Computed values

FeRh$_2$S$_4$ [P$\bar{1}$] by PET-OMat-S (machine-learned potential) -> compression modulus 69 GPa